Calculated properties

compound & space group & system & theory & remark & result \\
\hline
Cu$_{2}$RuAl$_{2}$ & No. 139 & - & vdW-DF & - & DOS near E$_{F}$ (about ±0.2 eV) 0.274 states/eV per atom \\
Co$_{2}$W$_{2}$NbTa$_{3}$ & No. 25 & on the lattice of Ta3NbW2Ru2 & HSE12s & - & DOS near E$_{F}$ (about ±0.2 eV) 0.570 states/eV per atom; spin polarization P close to the Fermi level 51.48 %; largest single-site spin moment (m$_{max}$) 2.002 Bohr magnetons \\
Pb$_{4}$CdSe$_{5}$ & No. 139 & +2% biaxial strain in the (110) plane, other dimensions held & MACE-MPA-0 (machine-learned potential) & - & E(ε) − E(0) 6.564 meV/atom; ⟨σ$_{∥}$⟩ (tension positive) 1.623 GPa \\
TlRh$_{2}$Nb$_{2}$Sb & No. 122 & - & DFT-LDA & - & electron effective mass 0.25 m0 \\
Al$_{6}$MnLa & No. 123 & - & MACE-MPA-0 (machine-learned potential) & - & heat of formation -0.26 eV/atom \\
Ti$_{2}$NbS$_{2}$Se$_{4}$ & No. 156 & - & r2SCAN+D3(BJ) & - & density ρ 4.847 g/cc; ⟨d$_{NN}$⟩ 2.531 angstrom; cell length a 3.424 angstrom; length of lattice vector c 19.19 angstrom; mean distance d$_{avg}$ of the 6 nearest atoms from the Nb site 2.495 angstrom \\
SnCe & No. 221 & - & HSE06 hybrid DFT & doubtful: the cells may be in different spin or electronic states, so their differences needn't come from the stated change & energy difference ΔE with respect to the I41/amd phase -297.5 meV/atom \\
Pt5Ag4 & I4/m & - & SevenNet-l3i5 (machine-learned potential) & - & mean atomic volume 16.5 Å³ per atom \\